compound	space group	system	method	result	lab value
YGa₂B₂N₅	R3m, #160	-	PET-MAD-S 1.6 (machine-learned potential)	lowest zone-center optical phonon frequency (negative if imaginary) -86.06 cm⁻¹	-
ordered Hg₀.₄Zn₀.₆Se	R3m, #160	-	Stillinger-Weber (force field)	lowest zone-center optical phonon frequency (negative if imaginary) 31.74 cm⁻¹	-
ordered Hf₀.₇₅Zr₀.₂₅O₂	I4̄2m, #121	(001) in-plane biaxial strain of -1%	r²SCAN	lowest zone-center optical phonon frequency (negative if imaginary) 61.02 cm⁻¹; average ε∞ 4.809; long-wavelength refractive index n∞ averaged over polarisation directions 2.193; Δn (ne − no) -0.094	-
Sn₂TeO₅	P4̄2₁c, #114	-	SevenNet-0 (machine-learned potential)	lowest zone-center optical phonon frequency (negative if imaginary) 28.20 cm⁻¹	-
SnMg₃Pb₂S₆	P3m1, #156	-	PBEsol	lowest zone-center optical phonon frequency (negative if imaginary) 41.25 cm⁻¹	-
W4Nb5	P-3m1	-	PBEsol	lowest zone-center optical phonon frequency (negative if imaginary) 109.6 cm⁻¹	-
Mo₂Ru₂Nb₃	R3̄m, #166	-	PBEsol	lowest zone-center optical phonon frequency (negative if imaginary) 128.1 cm⁻¹	-
MoWIr4Si2	P4/mmm	-	PET-OMat-S (machine-learned potential)	lowest zone-center optical phonon frequency (negative if imaginary) 16.67 cm⁻¹	-
zinc blende gallium(III) nitride	F4̄3m, #216	uniaxial strain ε = -0.8% along [110]	PBEsol	lowest zone-center optical phonon frequency (negative if imaginary) 537.5 cm⁻¹; average ε∞ 5.953; long-wavelength refractive index n∞ averaged over polarisation directions 2.440	unstrained GaN (zinc blende, F-43m): electronic permittivity 5.35 (single crystal, 300 K); unstrained GaN (zincblende, F-43m): refractive index 2.25 (at 1550 nm)
TaCs₃SeTe₃	R3m, #160	-	PBEsol	lowest zone-center optical phonon frequency (negative if imaginary) 28.69 cm⁻¹	-
LaAl₅Sr₄	P4/mmm, #123	-	MACE-MPA-0 (machine-learned potential)	lowest zone-center optical phonon frequency (negative if imaginary) 49.11 cm⁻¹	-
Ga₃Ni₂Y₂	C2/m, #12	-	PET-OMat-S (machine-learned potential)	lowest zone-center optical phonon frequency (negative if imaginary) 91.69 cm⁻¹	-
ordered Si₀.₅Sn₀.₅	P6₃mc, #186	(0001) in-plane biaxial strain of +1%	WC	lowest zone-center optical phonon frequency (negative if imaginary) 45.27 cm⁻¹	-
Zn₅Hg₂S₄Se₃	R3m, #160	-	Stillinger-Weber (force field)	lowest zone-center optical phonon frequency (negative if imaginary) 28.69 cm⁻¹	-
BiInPd₂Zr₂	I4̄2d, #122	-	PET-OMAD-S (machine-learned potential)	lowest zone-center optical phonon frequency (negative if imaginary) 78.92 cm⁻¹	-
GaBN₂	P4̄m2, #115	-	PET-MAD-S 1.6+D3(BJ) (machine-learned potential)	lowest zone-center optical phonon frequency (negative if imaginary) 345.7 cm⁻¹	-
Pt4NiHg	P4/mmm	-	r²SCAN	lowest zone-center optical phonon frequency (negative if imaginary) 49.89 cm⁻¹	-
Sr2SI2	P-3m1	-	PET-OMat-S+D3(BJ) (machine-learned potential)	lowest zone-center optical phonon frequency (negative if imaginary) 46.69 cm⁻¹	-
lead(II) telluride	P6₃/mmc, #194	-	PBEsol	lowest zone-center optical phonon frequency (negative if imaginary) 24.00 cm⁻¹	-
BeGePSb	Cc, #9	-	PBEsol	lowest zone-center optical phonon frequency (negative if imaginary) 81.58 cm⁻¹	-
AuRhFe	P4/nmm, #129	-	MACE-MPA-0 (machine-learned potential)	lowest zone-center optical phonon frequency (negative if imaginary) 49.51 cm⁻¹	-
Pt₆CrV	P6̄m2, #187	-	PBEsol	lowest zone-center optical phonon frequency (negative if imaginary) 49.06 cm⁻¹	-
Pt2Pd3	I4/mmm	-	PBEsol	lowest zone-center optical phonon frequency (negative if imaginary) 69.12 cm⁻¹	-
C₉H₅F₃MoO₃	P1, #1	-	HSE06+D3(BJ)	lowest zone-center optical phonon frequency (negative if imaginary) 33.43 cm⁻¹	-
PtBa₄SeI₂	P2/m, #10	-	MACE-MPA-0 (machine-learned potential)	lowest zone-center optical phonon frequency (negative if imaginary) 36.98 cm⁻¹	-
Mo₃TiSi₂C₆	P3m1, #156	-	MACE-MPA-0 (machine-learned potential)	lowest zone-center optical phonon frequency (negative if imaginary) -125.3 cm⁻¹	-
PtCo₄Ti₅	P4/mmm, #123	-	SevenNet-0 (machine-learned potential)	lowest zone-center optical phonon frequency (negative if imaginary) -40.29 cm⁻¹	-
C8O4Te2	Pnnm	+3% biaxial strain in the (001) plane	r2SCAN+D3(BJ)	lowest zone-center optical phonon frequency (negative if imaginary) 20.21 cm⁻¹	-
ZnSiSb₂	Pna2₁, #33	-	PET-OMAD-S (machine-learned potential)	lowest zone-center optical phonon frequency (negative if imaginary) 43.26 cm⁻¹	-
Ag₃LaO₄	Pm3̄n, #223	-	HSE06	lowest zone-center optical phonon frequency (negative if imaginary) -88.46 cm⁻¹	-
AlHgCuSe₃	Cm, #8	-	SevenNet-l3i5 (machine-learned potential)	lowest zone-center optical phonon frequency (negative if imaginary) 34.60 cm⁻¹	-
C₆H₁₂N₂S₄	P1̄, #2	under 2 GPa	rVV10	lowest zone-center optical phonon frequency (negative if imaginary) 81.03 cm⁻¹	-